Computed values

With r2SCAN+rVV10, we obtain for NiSb$_5$V$_3$ in C2/m, #12 a maximum atomic magnetic moment μ$_{max}$ of 1.79 Bohr magnetons, a volume magnetization μ$_{0M}$ of 0.00 T, a spin polarization ratio at the Fermi energy (absolute value) of 0.00 % and an energy by which FM order is favored over the best competing order of -88 meV per magnetic atom.
Calculations on rock salt CdS with derived from AFQMC on cohesion (with the RPA's size correction) yield a correlation part of the cohesive energy of 1.26 eV per atom.
Calculations on the (0001) surface of MgTe in R-3m with r2SCAN+rVV10 yield a surface energy σ of 0.06 J m⁻².
With r2SCAN, we obtain for Al$_2$NbTi$_2$ in R-3m, #166 an enthalpy of formation of -0.20 eV per atom.
With r2SCAN+rVV10, we obtain for AlGaSTe in R3m, #160 a mass density of 4.11 g/cm3, an E$_{hull}$ (compound itself excluded from the hull) of 104 meV atom⁻¹ and a cohesive energy per atom of 3.72 eV per atom.
With r2SCAN+rVV10, we obtain for CuO$_3$Sn$_2$ in P-1, #2 an enthalpy of formation of -1.41 eV per atom.
With r2SCAN, we obtain for AuGa$_3$O$_6$ in P2/m, #10 an enthalpy of formation of -1.57 eV per atom.
With r2SCAN+rVV10, we obtain for 1T-Se$_2$V (remark: the magnetic order is undecided) a maximum atomic magnetic moment μ$_{max}$ of 1.23 Bohr magnetons, a volume magnetization μ$_{0M}$ of 0.20 T, a spin polarization ratio at the Fermi energy (absolute value) of 83 % and an energy by which FM order is favored over the best competing order of 3 meV per magnetic atom.
Calculations on KMnS$_2$ in I-42d, #122 with a learned potential, on a structure that the potential relaxed and DFT didn't yield a volume of the MLFF-optimized structure without DFT optimization of 23.71 Å^3/atom, a MLIP formation energy (MLIP-relaxed structure, no DFT relaxation) of -1.019 eV per atom and a MLP-predicted formation energy with respect to competing phases for a structure relaxed by the MLP only, without DFT of 125 meV atom⁻¹.
With HSE06, we obtain for MnFe2F8 in Cmmm a calculated E$_g$ of 2.62 eV.
With r2SCAN+rVV10, we obtain for Mg2Cd4Ge3 in Immm an atomic volume of 22.2 Å^3/atom.
With r2SCANh, we obtain for BaCu$_3$O$_4$ in P2/m, #10 a net magnetization of 0.00 Bohr magnetons per atom.
With r2SCAN+rVV10, we obtain for BaBiF$_7$Sn in P-1, #2 a mass density of 6.38 g/cm3, an E$_{hull}$ (compound itself excluded from the hull) of 3 meV atom⁻¹ and a cohesive energy per atom of 4.54 eV per atom.
With r2SCAN+U, we obtain for Fe$_2$NiO$_4$ in I2$_1$2$_1$2$_1$, #24 a maximum atomic magnetic moment μ$_{max}$ of 3.96 Bohr magnetons, a volume magnetization μ$_{0M}$ of 0.00 T and an energy by which FM order is favored over the best competing order of -193 meV per magnetic atom. Experiment gives Fe2NiO4 (inverse spinel, Fd-3m) an ordered moment of 4.86 μB (for Fe, tetrahedral A site, neutron diffraction). Experiment gives Fe2NiO4 (spinel, Fd-3m) a saturation magnetisation of 0.34 T (298 K).
Calculations on Hg2TeI2 in I-42d with r2SCAN+rVV10 yield a net magnetization of 0.00 Bohr magnetons per atom.
Calculations on NiPd$_7$Te in Amm2, #38 with r2SCAN (remark: the magnetic order is undecided) yield a net magnetization of 0.21 Bohr magnetons per atom.
With r2SCAN, we obtain for Br$_2$I$_4$Zr$_3$ in P31m, #157 a net magnetization of 0.00 Bohr magnetons per atom.
Calculations on the (110) face of KO$_3$W in Pm-3m, #221 with r2SCAN yield a surface energy σ of 1.41 J m⁻².
With HSE06 fit to orders, we obtain for AlO$_4$Ru in I4$_1$md, #109 (transition: Néel) a MFA antiferromagnetic ordering temperature T_N by total-energy mapping with the HSE06 hybrid functional of 279 K, a θ$_{CW}$ (HSE06, fit to magnetic configurations) of -456 K, a width of the magnon spectrum from mapping HSE06 energies of magnetic orders onto a spin model of 44 meV and a magnon speed from a fit to HSE06 energies of magnetic configurations of 13.3 km s⁻¹.
With HSE06, we obtain for Cu3NiO6 in C2/m a maximum atomic magnetic moment μ$_{max}$ of 1.02 Bohr magnetons, a volume magnetization μ$_{0M}$ of 0.00 T and an energy by which FM order is favored over the best competing order of -58 meV per magnetic atom.
Calculations on the (310) surface of Ba3SbI3 in Pm-3m with r2SCAN yield a surface energy σ of 0.30 J m⁻².
Calculations on AsMn$_2$Sb in P-6m2, #187 with r2SCAN yield a maximum atomic magnetic moment μ$_{max}$ of 3.84 Bohr magnetons, a volume magnetization μ$_{0M}$ of 1.11 T, a spin polarization ratio at the Fermi energy (absolute value) of 5 % and an energy by which FM order is favored over the best competing order of 66 meV per magnetic atom.
With r2SCAN+rVV10, we obtain for S$_5$V$_2$Zr in P-1, #2 a mass density of 3.83 g/cm3, an E$_{hull}$ (compound itself excluded from the hull) of 47 meV atom⁻¹, a cohesive energy per atom of 5.32 eV per atom and a DOS at the Fermi level of 0.22 per eV per atom.
Calculations on Mo$_2$O$_7$Sr in Ama2, #40 with r2SCAN yield a net magnetization of 0.00 Bohr magnetons per atom.
Calculations on Al$_3$Cu$_2$FeTe$_8$Zn in P-42$_1$m, #113 with r2SCAN+rVV10 yield a net magnetization of 0.00 Bohr magnetons per atom.
With r2SCAN, we obtain for the (100) face of AlFe$_2$Ge in I4/mmm, #139 a surface energy σ of 1.02 J m⁻².
With diffusion Monte Carlo on cohesion (with LDA's fixed nodes), we obtain for AlSi4C4N in R3m a DMC atomization energy per atom of 6.34 eV per atom.
With r2SCAN, we obtain for ZnInHfN3 in P63mc a mass density of 8.39 g/cm3, a cohesive energy per atom of 4.72 eV per atom and a DOS at the Fermi level of 0.015 per eV per atom.
With r2SCAN, we obtain for FeMn$_3$Sc$_2$ in Cmcm, #63 (remark: the magnetic order is undecided) a maximum atomic magnetic moment μ$_{max}$ of 3.37 Bohr magnetons, a volume magnetization μ$_{0M}$ of 0.42 T, a spin polarization ratio at the Fermi energy (absolute value) of 1 % and an energy by which FM order is favored over the best competing order of -130 meV per magnetic atom.
With r2SCAN+rVV10, we obtain for BaYAuSe3 in P21/m a mass density of 6.70 g/cm3, an E$_{hull}$ (compound itself excluded from the hull) of 32 meV atom⁻¹ and a cohesive energy per atom of 4.82 eV per atom.
With HSE06, we obtain for As$_4$Tc in P-1, #2 an enthalpy of formation of -0.25 eV per atom.
Calculations on MnN in P63mc with r2SCAN yield a G of 44 GPa and a modulus of elasticity of 121 GPa.